Calculated properties

We ran r²SCAN on BiCuF5 (space group C2/c) and found that its valence-band separation E_v1 − E_v2 within the VBM spin channel is 0.00 eV.